Simulation summary

According to MACE-MPA-0+D3(BJ) (machine-learned potential), AlIn3Ga6P10 (P1) has a longitudinal speed of sound in a polycrystal of 5.670 km/s, a transverse speed of sound in a polycrystal of 3.049 km/s and an elastic Debye temperature of 362.3 K.

At the HSE06 hybrid DFT level, BaPt2Cu2Au (Cccm) shows a longitudinal speed of sound in a polycrystal of 3.569 km/s, a transverse speed of sound in a polycrystal of 1.799 km/s and an elastic Debye temperature of 224.7 K.

At the r2SCAN meta-GGA level, In6AsP5 (P31m, #157) shows a longitudinal speed of sound in a polycrystal of 4.774 km/s, a transverse speed of sound in a polycrystal of 2.616 km/s and an elastic Debye temperature of 292.5 K.

According to DFT (PBEsol), Mg6Se4TeS (Cm, #8) has a longitudinal speed of sound in a polycrystal of 4.542 km/s, a transverse speed of sound in a polycrystal of 2.139 km/s and an elastic Debye temperature of 240.2 K.

According to DFT (PBEsol), Ca8Rh (Fm-3m, #225) has a longitudinal speed of sound in a polycrystal of 3.857 km/s, a transverse speed of sound in a polycrystal of 2.049 km/s and an elastic Debye temperature of 204.4 K.

At the DFT (PBEsol) level, Ir2Pd2CoNi3Si4 (Fmm2, #42) shows a longitudinal speed of sound in a polycrystal of 5.616 km/s, a transverse speed of sound in a polycrystal of 2.637 km/s and an elastic Debye temperature of 383.6 K.

According to DFT (PBEsol), ordered Na0.5Li0.5H3Si2O6 (Cc, #9) has a longitudinal speed of sound in a polycrystal of 5.887 km/s, a transverse speed of sound in a polycrystal of 3.531 km/s and an elastic Debye temperature of 531.8 K.

According to DFT (PBEsol), MnCoCdSi (P4mm, #99) has a longitudinal speed of sound in a polycrystal of 5.632 km/s, a transverse speed of sound in a polycrystal of 3.104 km/s and an elastic Debye temperature of 439.1 K.